Computed values

1. Pb₃SnSe₄ (space group Pm3̄m): LDA energy of mixing from PbSe and SnSe in the Fm-3m structure 2.732 meV/atom